Simulation summary

GGA-PBE predicts that a two-dimensional crystal of BiSb3Te6 has an IP of 4.51 eV. r²SCAN gives hafnium silicate (P-6m2) ((10-10)-plane biaxial strain: +1%) a unit-cell edge length c of 9.505 Å, a density of 3.245 g/cm3, an average nearest-neighbor distance of 1.697 Å, a shortest O–neighbor distance in the first coordination shell of 1.613 Å, a longest O–neighbour distance in the first coordination sphere of 1.947 Å and a lattice strain Δd/d0 of the (10-10) planes of -1.306 %. As measured, unstrained HfSiO4 (hafnon (zircon type), I41/amd) has a density of 6.97 g/cm³.